DFT results

DFT (PBEsol) predicts that a neutral missing Ti atom in orthorhombic TiCuAl6 (space group Cmmm) (supercell size: 32 atoms) has a density of states N(E) averaged over approximately E_F ± 0.4 eV of 0.410 states/eV per atom.

r2SCAN meta-GGA predicts that a Pb dopant on an In site (7-fold site) in orthorhombic Au5In3 (space group Cmcm) (1-in-12 replacement) has a density of states N(E) averaged over approximately E_F ± 0.4 eV of 0.298 states/eV per atom.

r²SCAN+D3(BJ)-ATM predicts that orthorhombic Zr3GaC (space group Cmcm) has a density of states N(E) averaged over approximately E_F ± 0.4 eV of 0.615 states/eV per atom.

r²SCAN+SOC gives Sc substituting for Ti in Ti2Nb3Ge3 (space group P63/mcm) (1 in 8) (remark: doubtful: the cells may differ in a second way, such as a distortion that only some of them made, so their differences needn't come from the stated change) a density of states N(E) averaged over approximately E_F ± 0.4 eV of 0.745 states/eV per atom.